Computed values

PBE gives tetragonal RuFeAl2 (space group P4/mmm) (at a pressure of 2 GPa) (remark: doubtful) a largest spin moment on one atom of 0.841 μB.
LDA (VWN) predicts that Pd3TeSe5 (space group P3m1) has a density of states within about 0.2 eV of the Fermi level of 0.433 states/eV per atom.
LDA gives MgZn3SSe3 (space group Pm) (-1% biaxial strain in the (001) plane) a mean electron mass of 0.13 electron masses.
r2SCAN+D3(BJ) gives In4S3Se3 (space group P2/m) (+3% biaxial strain in the (001) plane, other dimensions held) an energy relative to the unstrained cell of 19.00 meV/atom and a mean in-plane stress, positive in tension of 3.921 GPa.